DFT results

GGA-PBEsol gives Cd1 Mg1 O3 Zn1 (space group Imm2, No. 44) a lowest zone-center optical phonon frequency (negative if imaginary) of 79.68 1/cm. GGA-PBE predicts that MnCuZn2 (space group P4/mmm) has a lowest zone-center optical phonon frequency (negative if imaginary) of 126.2 1/cm. Stillinger-Weber (force field) predicts that Cd5 S2 Se2 Te1 (space group I-4m2, No. 119) has a lowest zone-center optical phonon frequency (negative if imaginary) of 52.36 1/cm. PET-OMat-S (machine-learned potential) gives PtNiAlAs (space group Pmn21) a lowest zone-center optical phonon frequency (negative if imaginary) of 62.66 1/cm. PET-OMat-S (machine-learned potential) predicts that PdNiSeTe (space group P3m1) has a lowest zone-center optical phonon frequency (negative if imaginary) of 81.63 1/cm. GGA-PBE predicts that titanium orthosilicate (space group I41md, No. 109) has a lowest zone-center optical phonon frequency (negative if imaginary) of -108.7 1/cm. GGA-PBEsol gives Al3 As1 P2 (space group P3m1, No. 156) a lowest zone-center optical phonon frequency (negative if imaginary) of 74.25 1/cm and a mean clamped-ion dielectric constant of 8.708. PET-MAD-S 1.6 (machine-learned potential) predicts that Ti3MoN2 (space group Imm2) has a lowest zone-center optical phonon frequency (negative if imaginary) of 176.8 1/cm.